When In substituting for Si (4-fold site) in Sr2Zn4GeSi3 [P-4m2] (1 in 12) is calculated with SCAN+rVV10 (remark: doubtful), the average DOS within approximately ±0.4 eV of the Fermi level is 0.184 states/eV per atom.

We ran HSE06 on the Al2 Ga1 P1 Sb2 (100) surface [Imm2] (t_film = 6.3 Å) and found that its surface energy is 0.7 J/m2.

When the Cd1 O3 Sr2 (001) surface [Immm] (t_film = 10.4 Å) is calculated with sX-LDA, the VBM depth below vacuum is 3.6 eV.

We ran OFR2 on Co1 Ni1 Rh8 [P2/m] and found that its total magnetic moment per atom is 0.3 μB per atom.